DFT (PBEsol) predicts that CrGeO₄ [I4₁md] has an E_f of -1.83 eV atom⁻¹. HSE03 gives the Ca-Mg-Al-Ga compound Ca₂Mg₁₀Al₃Ga [C2] a mean atomic volume of 23.9 Å^3/atom. PBEsol+D3 predicts that In₄SiCS₂ [I-42m] has an E_f of -0.02 eV atom⁻¹. r2SCAN+D3(BJ) predicts that Au(La)× (site 1 of 3) in La-Rh-Au compound La₅Rh₂Au [Fmmm] (32 atoms per supercell) has an electronic density of states near the Fermi level (within about 0.4 eV) of 0.909 states/eV per atom. TM gives La3SeS2 [P-3m1] an electronic density of states near the Fermi level (within about 0.4 eV) of 0.568 states/eV per atom. optB88-vdW predicts that Ir(Sn) in cubic SnO₂ [Pa-3] (1 in every 8 substituted) has a total spin magnetic moment of the cell of 1.031 μB and a highest spin moment of any atom of 0.580 μB. WC gives K₈BC₇ [P1] (middle impurity pair) (remark: doubtful: it includes the strain energy of another functional's geometry) a defect–defect interaction energy (negative if attractive) of -0.012 eV. DFT (r2SCAN) predicts that V(Pt)× in Ca-Pt-Pd-Sn compound Ca₂PtPdSn₄ [Amm2] (32-atom simulation cell, with respect to the elemental phases) has a ΔE_f of 2.13 eV. r2SCAN+rVV10 predicts that Co substituting for Ir in LaIrAl2 [R3m] (1 in 16) has an energy of substitution of 1.80 eV. DFT (r2SCAN) predicts that the (110) surface of Ta-W-Mo compound Ta₄W₃Mo₄ [C2/m] (4.4 Å thick film) has a workfunction of 4.46 eV. DFT (PBEsol) predicts that RbSiH₃ [P2₁/m] has an electron effective mass m* of 0.86 m0. HISS gives the (010) surface of rubidium thallium cadmium selenide (RbTlCdSe₂) [C2/m] (4.4 Å thick film) a computed E_g of 2.95 eV.